Calculated properties

| Crystal | Symmetry | System | Functional | Result |
|---|---|---|---|---|
| (11-20) Li2GeWO6 surface | No. 148 | d_slab = 10.1 Å | DFT (LDA) | ionisation energy 6.9 eV |
| rhodium telluride (Rh3Te2) | No. 63 | - | DFT (PBE) | theoretical band-gap energy 0.0 eV |